AlInNa2SeS3 (P1, no. 1) by DFT-PBEsol => hole effective mass m_h* harmonically averaged over directions 0.689 mₑ, Hill-averaged shear modulus G_H 9.99 GPa, VRH Young's modulus 26.98 GPa, Poisson's ratio from the Hill-averaged bulk and shear moduli 0.350, isotropic aggregate V_P 3.791 km s⁻¹
Zr4NiPd (P4/mmm) by DFT-r2SCAN => calculated band-gap energy 0.0 eV
AlGa3AsSb2P (Pm, no. 6) by rSCAN (remark: doubtful: it includes the strain energy of another functional's geometry) => ΔE_f -0.4 eV/atom
CoPtO2 delafossite, shear strain of +3% between the [1-100] and [11-20] directions by BEEF-vdW => average DOS within approximately ±0.2 eV of the Fermi level 0.223 states/eV per atom, mean carrier speed at the Fermi energy 4.810 10⁵ m/s, E_strained − E_unstrained 2.604 meV atom⁻¹, τ 2.644 GPa
CoSbS4 (C2/m) by rVV10 (remark: without LO-TO splitting) => maximum zone-center phonon frequency (no LO-TO splitting) 346 cm^-1
Al4ScSb2P3 (P1, no. 1) by DFT (LDA) => volume per atom 24 A^3/atom
Ba-La-Mn compound BaLa2Mn (R3m, no. 160) by DFT-PBEsol => lowest Γ-point phonon frequency excluding acoustic modes (imaginary reported as negative) 20.78 cm^-1
Al2CTe (I-42d) by DFT (LDA) => hole effective mass m_h* harmonically averaged over directions 0.428 mₑ
sodium metagallate (NaGaO2) (I-42d, no. 122), biaxially strained by -2% in the (100) plane by DFT-PBEsol => E_strained − E_unstrained 4.276 meV atom⁻¹, mean in-plane stress (negative in compression) -2.715 GPa
SnCd4Se3Te2 (R3m, no. 160), cell parameters taken from Pb4SnSe3Te2 by DFT-r2SCAN (remark: doubtful: a control may not isolate what it is meant to, or may not be quite as described) => lowest Γ-point phonon frequency excluding acoustic modes (imaginary reported as negative) -30.21 cm^-1
ZrSi3C4 (P-4m2, no. 115) by DD-RSH-CAM => calculated band-gap energy 1.4 eV
titanium rhodium germanide TiRh2Ge2 (I4/mmm, no. 139), biaxially strained by +2% in the (001) plane by PET-OMat-S (machine-learned potential) => volume per atom 17 A^3/atom